{"formula": "single adatom of Ru on Mo(110) with one quarter of its top-layer sites taken by Sb", "xc": "transition-state theory on RPBE with r2SCAN+rVV10's prefactor", "remark": "not checked against measurements; the adatom is partly embedded, or the surface buckles under it; the added element's arrangement is assumed", "rate per path of hopping in the easiest direction (25 °C) [s⁻¹]": 1.4e-05, "rate per path of hopping in the easiest direction (100 °C) [s⁻¹]": 0.040, "rate per path of hopping in the easiest direction (250 °C) [s⁻¹]": 330, "rate per path of hopping in the easiest direction (400 °C) [s⁻¹]": 50000}
{"formula": "P21/c monoclinic phase of ZrO2 with Sc dopants at 6.25% of cation sites and charge-neutralizing O vacancies at 1.56% of sites", "case": "fully relaxed, single Zr30Sc2O63 SQS", "xc": "r2SCAN+rVV10", "mean static permittivity (at fixed strain)": 19.3, "lowest principal static permittivity (at fixed strain)": 16.2, "middle principal static permittivity (at fixed strain)": 20.2, "highest principal static permittivity (at fixed strain)": 21.5}